SiMe2(NMe2)2 adsorbed on α-cristobalite SiO2(101) with 4.9 F per nm² (not dissociated, surface concentration 0.61E14 cm-2) was studied in r2SCAN+rVV10, where its net Bader charge on the adsorbate equals 0.11 e and its vacuum level shift on adsorption equals -1.14 eV. A Ta–N defect pair (Ta_{Hf}–N_{i}) in baddeleyite-type HfO2 (charge +1, spin 1/2, about C1 symmetry, nucleus: O with 1 Ta at 2.00 Å and 2 Hf at 2.09 to 2.14 Å, 2.93 Å from the atom with the most spin) was studied in r2SCAN on HSE06 geometries (remark: this charge is never the stable one; the sign means little, as η is near 1), where its quadrupole coupling eQVzz/h of ¹⁷O equals -2.03 MHz.